Calculated properties

HSE06 gives O_i near the a-Al2O3/a-SiO2 interface (2.6 Å into the amorphous Al2O3 from interface 1, bonded to 1 Al + 1 Si at charge +1, bonded to 1 Al + 1 Si at charge -2) (remark: one site in one model; includes a wider rearrangement of the stack; the defect moves or rebonds away from this site; not converged with the cell's size; an unsure charge correction; its depth differs with its charge; this method missed its lab check; includes rebonding) a vertical level above valence band of amorphous Al2O3 (charge -1 to -2) of 3.31 eV, a relaxation energy after the vertical transition (charge -1 to -2) of 2.11 eV, a vertical level above valence band of amorphous Al2O3 (charge -2 to -1) of 0.00 eV, a relaxation energy after the vertical transition (charge -2 to -1) of 1.19 eV and a mass-weighted displacement ΔQ between the charge states (-1/-2) of 30.6 amu^½ Å.